{"formula": "SnCaO3", "sg": "Imma", "xc": "WC", "theoretical bandgap [eV]": 2.31, "experiment": "SnCaO3 (orthorhombic perovskite): band gap = 4.4 eV"}
{"formula": "L12 Ir3Ta", "sg": "Pm-3m", "case": "at 2 GPa", "xc": "HISS", "theoretical bandgap [eV]": 0.00}
{"formula": "Hf3Ta5V4", "sg": "I4mm", "xc": "HSE06", "density of states within about 0.4 eV of the Fermi energy [states/eV per atom]": 0.890, "energy of mixing ΔE_mix (reference states: Ta2V and Hf2V, both in space group P4/nmm) [meV per atom]": 44.18}
{"formula": "Nb4InZnC2", "sg": "P-6m2", "xc": "PBEsol", "remark": "without LO-TO splitting", "top zone-centre optical mode [cm⁻¹]": 660}
{"formula": "In2Te3", "sg": "I41md", "xc": "B3PW91", "theoretical bandgap [eV]": 2.36, "experiment": "In2Te3 (F-43m): band gap = 1.2 eV"}
{"formula": "Ti2SSe3", "sg": "Pm", "xc": "LDA (VWN)", "theoretical bandgap [eV]": 0.00}
{"formula": "Ir3Fe", "sg": "P2/m", "xc": "PBEsol+DMFT", "long-time d-shell moment in the paramagnet (maximum over sites) [μ_B]": 1.682, "largest unscreened (instantaneous) d-shell local moment [μ_B]": 2.381, "QP mass enhancement": 2.170}
{"formula": "AgLi2SO4F", "sg": "P-42m", "xc": "BLYP", "theoretical bandgap [eV]": 2.03}